Simulation summary

compound & space group & system & theory & remark & result \\
\hline
ordered Cd$_{0.5}$Zn$_{0.5}$S$_{0.75}$Se$_{0.25}$ & Fmm2, orthorhombic & neutral missing sulfur atom (site 2 of 2), 32 atoms per supercell, pure elements as reference & HSE06 & - & formation energy 3.04 eV \\
WPd2 & Immm & - & r²SCAN & - & density of states N(E) averaged over approximately E$_F$ ± 0.2 eV 0.544 states/eV per atom; average electron speed at the Fermi level 5.213 10⁵ m/s \\
Fe$_8$Al$_3$ & R-3m, rhombohedral & - & PBEsol & - & calculated energy band gap 0.00 eV \\
Ca$_5$PdAu$_4$(110) & P4/mmm, tetragonal & 7.5-Å-thick slab & HSE06 & doubtful: it includes the strain energy of another functional's geometry & specific surface energy 0.64 J m-2 \\